Calculated properties

Within DFT (r2SCAN), Sc3Ni8Ga (space group R3m) is found to have a N_3d(E_F) of Sc in states/(eV·Sc atom) of 0.56, a N_3d(E_F) of Ni in states/(eV·Ni atom) of 0.77, a N_4s(E_F) of Ga in states/(eV·Ga atom) of 0.063 and a N_4p(E_F) of Ga in states/(eV·Ga atom) of 0.60.
PuNp3Tl4Te8 (space group R-3m) was studied in r2SCAN+rVV10, where its formation energy from the elements equals -1.02 eV per atom.
Sn2LiNa3O6 (space group C2/m) was studied in DFT (r2SCAN), where its effective electron mass at 2° to the ab-plane normal equals 0.43 m_e and its effective mass of electrons in the plane perpendicular to that direction equals 0.35 m_e.
Within r2SCAN+rVV10 shifted to the HSE06 gap, GaHTe (space group Cm) is found to have a long-wavelength refractive index of 2.61, a clamped-ion dielectric permittivity ε(∞) of 6.81, a real part of the complex refractive index at 589 nm of 2.89, a static electronic birefringence of 0.257, a Δn at 589 nm of 0.317 and a direct absorption onset at α = 1 μm⁻¹ of 2.88 eV.
Cu3LaTl2F12 (space group P-1) was studied in r2SCAN+U, where its magnetisation μ_0M equals 0.088 T.
Within DFT (r2SCAN), MgPd3B (space group Cm) is found to have an interband contribution to ε_2 at 3 eV of 12 and an interband contribution to ε_2 at 5 eV of 5.9.
Ga4IrRh (space group I4_1/amd) was studied in DFT (r2SCAN), where its bare Drude plasma energy equals 7.12 eV, its ħω of the lowest plasmon equals 15.62 eV, its −ε_1/ε_2 at 633 nm equals 1.0, its total solar absorptance of an opaque surface equals 28 %, its daylight transmittance of a 10 nm film equals 37 % and its bandwidth of hyperbolic dispersion equals 0.00 eV.
Within r2SCAN+rVV10, ZnCaBaTe3 (space group Cmcm) is found to have a calculated SOC-corrected minimum direct gap of 1.73 eV.
Within r2SCAN+rVV10, Pd2CoTe6 (space group P-31m) is found to have a Drude plasma frequency of 4.31 eV, a root mean square (RMS) electron velocity on the Fermi surface of 7.17 ×10⁵ m/s, a ρ_0λ product of 20.6 ×10⁻¹⁶ Ω m², a smallest intraband plasma frequency of 3.80 eV, an ω_p,max of 4.55 eV and a product of bulk resistivity and mean free path (ρ_0λ) along the optimal axis of 18.9 ×10⁻¹⁶ Ω m².
Within DFT (r2SCAN), In6La2Sr (space group P6/mmm) is found to have a bulk modulus K of 48 GPa.
Within r2SCAN+rVV10, Ho2CeRb3S6 (space group C2/m) is found to have a m_e* (DOS) of 0.99 m_e, an effective density of states in the conduction band at 300 K of 2.5e+19 cm^-3, a separation between the lowest conduction band and the next one of the same spin of 0.17 eV, an energy of the opposite-spin conduction band minimum above the CBM of 0.06 eV, a valence-band density-of-states effective mass of 21 m_e and an effective valence band density of states (300 K) of 2.3e+21 cm^-3.
Mn5Sb4 (space group P-6m2) was studied in DFT (r2SCAN), where its N(E_F) including spin-orbit coupling equals 0.58 per eV per atom.